Calculated properties

trigonal ordered Hg0.25Zn0.75S0.25Te0.75 (P3m1), (11-20) slab, slab thickness = 8.5 Å; HSE06 hybrid DFT; theoretical smallest valence-to-conduction band gap at the same k-point 2.205 eV